When CrTiO₄ (chromium titanium oxide) in I4̄m2, #119 is calculated with r²SCAN+rVV10, the atomic volume is 10.9 Å³/atom.
We ran PBEsol+DMFT at 600 K with U = 12 eV on tetragonal SrCuO₂ (u: 12.0, double counting: following, kelvin: 600) and found that its magnetic-ion PDOS normalized to the total DOS at the poorer DMFT gap edge (0 when the gap is absent or determined by a wide band) is 0.0 %.
When Fe2As in P21/c is calculated with DFT-r2SCAN, the total magnetic moment per atom is 0.00 Bohr magnetons per atom.
When Ba2ZrS4 in I4/mmm is calculated with r²SCANh, the calculated band gap is 1.45 eV.
When Ag₄V₂O₇ (silver vanadium oxide) in R3̄, #148 is calculated with r²SCAN+rVV10, the formation energy is -1.27 eV per atom.
We ran DFT-r2SCAN on D03 FeCo₃ and found that its maximum local moment m_max is 2.94 μ_B, its saturation magnetization is 2.24 T, its magnitude of the spin polarization at the Fermi level is 71 % and its E(lowest non-FM order) − E(FM) is 267 meV per magnetic atom.
We ran DFT-r2SCAN on LiEuN (lithium europium nitride) in P4₂/mmc, #131 and found that its formation energy is -0.77 eV per atom.
We ran r²SCAN+rVV10 on LiCuPtI₆ (lithium copper platinum iodide) in C2, #5 and found that its calculated band gap is 0.06 eV.